Nb3TiZr2N6 (No. 156), neutral zirconium vacancy (site 2 of 2), 48-atom cell by r2SCAN -> density of states within about 0.4 eV of the Fermi energy 0.355 states/eV per atom
SiSe2 (No. 115), two-dimensional (2D) nanosheet, 2 layers by r²SCAN+D3(BJ) -> cleavage energy 0.29 J/m^2
La4CuZn (P4/mmm), neutral La-on-Cu antisite, 24-atom cell, from the pure elements by HSE06 (remark: doubtful: it includes the strain energy of another functional's geometry) -> E_f 1.09 eV
CdGa2Se2Te2 (P1), neutral Ga vacancy (site 2 of 2), 35-atom cell by r2SCAN -> cell spin magnetic moment 1 μB, maximum local spin moment 0.321 μB